Computed values

r2SCAN+U run on Li2Fe4O7 in P21 finished: volume = 12 Å³ per atom
r2SCAN meta-GGA run on Sr4N2Se in Cmcm, No. 63 finished: magnetic moment = 0.0 μB per atom
r2SCAN meta-GGA run on EuAuSi in I41md, No. 109 finished: volume = 23 Å³ per atom
r2SCAN meta-GGA run on TiPdSn in P63/mmc finished: largest atomic moment = 0.97 μB, magnetisation = 0.00 T, size of the spin polarisation at Fermi level = 0.0 %, lead of parallel spins over the best other order = -18 meV per magnetic atom
HSE06 hybrid DFT run on ZnFeS2 in P3m1 finished: theoretical least direct gap = 3.00 eV
r2SCAN+U run on Cs2TlCrF6 in Fm-3m (remark: the magnetic order is undecided) finished: magnetic moment = 0.0 μB per atom
r2SCAN meta-GGA run on Th2VS5 in C2/c, No. 15 finished: volume = 22 Å³ per atom
r2SCAN meta-GGA run on CsAlF4 in C2/c, No. 15 finished: formation energy = -3.6 eV per atom
r2SCAN meta-GGA run on Ba3Nb4O13 in I4/mmm, No. 139 finished: density = 5.84 g/cm³, energy above competing phases = 103 meV/atom, cohesive energy = 6.49 eV/atom
r2SCAN+U run on MoIBr2 in Cmcm, No. 63 finished: magnetic moment = 0.0 μB per atom
r2SCAN meta-GGA run on Cs2MnVF6 in Fm-3m finished: formation energy = -3.0 eV per atom
r2SCAN+rVV10 run on LiAgCl2 in P63mc, No. 186 finished: density = 4.11 g/cm³, cohesive energy = 3.22 eV/atom